Simulation summary

| Crystal | Space group | Case | Functional | Remark | Result |
|---|---|---|---|---|---|
| (110) PbCO$_{2}$Cl surface | C2/m, monoclinic | 16.6 Å thick film | DFT-HSE06 | - | average nearest-neighbour interatomic distance 1.781 Å; slab thickness between the outermost nuclei 15.54 Å; minimum nearest-neighbour distance 1.239 Å |
| SnNi$_{2}$Y$_{2}$ | - | (010)-cut slab, thickness of about 11 Å, with substitution of the outermost Ni by Au | DFT-PBEsol | - | average nearest-neighbour interatomic distance 2.649 Å; thickness t measured between outermost atomic centres 10.86 Å; minimum distance d$_{min}$ from a substitution site to any atom in the rest of the slab 2.506 Å |
| (010) Ga$_{2}$IrSr$_{2}$ surface | C2/m, monoclinic | 4.3 Å thick film | DFT-PBEsol | - | average nearest-neighbour interatomic distance 2.650 Å; slab thickness between the outermost nuclei 4.023 Å; minimum nearest-neighbour distance 2.407 Å |
| (110) MoW$_{8}$ surface | I4/mmm, tetragonal | 6.7 Å thick film | DFT-r2SCAN | - | average nearest-neighbour interatomic distance 2.683 Å; slab thickness between the outermost nuclei 4.334 Å; minimum nearest-neighbour distance 2.679 Å |
| (0001) Pt$_{2}$Rh$_{7}$ surface | P-31m, trigonal | 19.8 Å thick film | DFT-r2SCAN | - | average nearest-neighbour interatomic distance 2.679 Å; slab thickness between the outermost nuclei 17.65 Å; minimum nearest-neighbour distance 2.662 Å |
| (10-10) Sn$_{3}$AuCa$_{3}$Ge$_{2}$ surface | P-62m, hexagonal | 19.6 Å thick film | DFT-r2SCAN | - | average nearest-neighbour interatomic distance 2.908 Å; slab thickness between the outermost nuclei 18.04 Å; minimum nearest-neighbour distance 2.760 Å |
| TmAl3 | Pm-3m | (111) surface, 7.2 Å film | DFT-PBEsol | - | average nearest-neighbour interatomic distance 2.876 Å; slab thickness between the outermost nuclei 5.107 Å; minimum nearest-neighbour distance 2.821 Å |
| (100) orthorhombic RuB$_{2}$ surface | - | 5.7 Å thick film | DFT-r2SCAN | - | average nearest-neighbour interatomic distance 1.852 Å; slab thickness between the outermost nuclei 4.126 Å; minimum nearest-neighbour distance 1.701 Å |
| (110) Al$_{2}$Cu$_{4}$TiSc surface | I4$_{1}$/amd, tetragonal | 8.6 Å thick film | DFT-r2SCAN | - | average nearest-neighbour interatomic distance 2.557 Å; slab thickness between the outermost nuclei 6.927 Å; minimum nearest-neighbour distance 2.527 Å |
| Rh2B | - | (001) film, about 8 Å thick, with Ru for the outermost Rh | DFT-PBEsol | - | average nearest-neighbour interatomic distance 2.059 Å; thickness t measured between outermost atomic centres 6.239 Å; minimum distance d$_{min}$ from a substitution site to any atom in the rest of the slab 2.035 Å |
| (100) IrTiSr surface | P4/nmm, tetragonal | 8.6 Å thick film | DFT-r2SCAN | - | average nearest-neighbour interatomic distance 2.677 Å; slab thickness between the outermost nuclei 6.335 Å; minimum nearest-neighbour distance 2.388 Å |
| V$_{2}$MgCl$_{6}$ | C2/m, monoclinic | two-dimensional (2D) nanosheet, 2-layer slab | r2SCAN+D3(BJ) | not the ground state | average nearest-neighbour interatomic distance 2.486 Å; thickness t measured between outermost atomic centres 8.532 Å; mean interlayer spacing ⟨d⟩ 5.780 Å |